Pd2SnSb (space group Pbcm) / r²SCAN / interband contribution to ε2 at 0.5 eV: 80 / interband contribution to ε2 at 0.75 eV: 47 / interband contribution to ε2 at 1 eV: 32 / interband contribution to ε2 at 1.25 eV: 26 / interband contribution to ε2 at 1.5 eV: 22 / interband contribution to ε2 at 2 eV: 14
RuCuAl2 (space group P4/mmm) / r²SCAN / L* value: 76 / CIE a*: -1 / CIE b*: 23 / CIELAB chroma C*: 23